{"formula": "InGaZnO4 (R3m) with Lu on 11.1% of the Ga sites (1.4×10²¹ cm⁻³)", "case": "crystal with Ga and Zn in separate layers, periodic array of neutral dopants, at the undoped r2SCAN lattice, no spin-orbit coupling", "xc": "LAK on r2SCAN geometries", "remark": "not checked against measurements", "change in VBM energy due to doping, with the host atom cores as reference [eV]": 0.011, "retained spectral weight at the valence band maximum (VBM) [%]": 98, "Lu contribution to the valence band maximum [%]": 0.3, "dopant-induced CB edge shift (host-core reference) [eV]": 0.111, "retained spectral weight at the conduction band minimum (CBM) [%]": 97, "CBM weight on Lu [%]": 1.6}
{"formula": "α-quartz germanium dioxide", "case": "pair made of a Si dopant on a Ge site and an Al dopant on a Ge site, charge -1, atom: O with 1 Si at 1.59 Å and 1 Al at 1.74 Å, 1.6 Å from the defect", "xc": "r2SCAN ΔSCF", "remark": "such values missed their lab check", "change in oxygen 1s binding energy from its perfect-crystal value [eV]": -1.61, "initial-state contribution to the O 1s core-level shift relative to the perfect crystal [eV]": -2.28, "final-state relaxation contribution to the O 1s BE shift from the perfect-lattice value [eV]": 0.67}